| Formula | Symmetry | Case | Theory | Remark | Result | measured |
|---|---|---|---|---|---|---|
| LiCdInTeSe$_{2}$ | P1 | - | r²SCAN | - | K$_{0}$ 34 GPa | - |
| CaMn$_{2}$As$_{2}$ | P$\bar{3}$m1 | Se$_{As}$, 1 of 12 replaced | r²SCAN | doubtful | maximum local spin moment 4.232 μB | - |
| Y$_{5}$Sc$_{4}$In$_{4}$ | P$\bar{1}$ | - | optB88-vdW | - | average DOS within approximately ±0.4 eV of the Fermi level 1.151 states/eV per atom | - |
| La$_{3}$Co | Pnma | (001) face, 16.2 Å thick | HSE | - | average DOS within approximately ±0.2 eV of the Fermi level 0.914 states/eV per atom | - |
| Ba3Fe2PbO9 | P-3m1 | neutral Pb-on-Fe antisite, 30-atom cell | r²SCAN | - | average outward relaxation of the first-neighbor shell around the defect 0.152 Å; maximum change in position of a host atom 0.170 Å | - |
| zinc-blende magnesium telluride | - | Cl$_{Te}$, 1 of 16 replaced | PET-OMat-S (machine-learned potential) | - | substitutional energy -0.2 eV | - |
| Pb$_{3}$Sn$_{2}$SSe$_{4}$ | I4/mmm | (100) face, 4.2 Å thick | HSE | - | EA 3.2 eV | - |
| Mn3CrFe3Co4Si5 | R3m | - | GGA-PBEsol | doubtful | atomic volume 11 Å^3/atom | - |
| CoNi$_{2}$Al$_{4}$ | C2/m | - | PET-OMat-S (machine-learned potential) | - | atomic volume 13 Å^3/atom | - |
| CsRbCd$_{2}$P$_{2}$ | P$\bar{3}$m1 | C$_{P}$, 1 of 8 replaced | GGA-PBEsol | - | substitutional energy 4.5 eV | - |
| rock-salt SnTe | Fm-3m | - | BEEF-vdW | - | computed band gap 0.2 eV | band gap 0.3 eV (rock-salt, 0 K, direct) |
| Mg$_{2}$CoBr$_{6}$ | P$\bar{3}$1m | 2D sheet, 2 layers thick | BEEF-vdW | - | magnetic moment 0.3 μB per atom | - |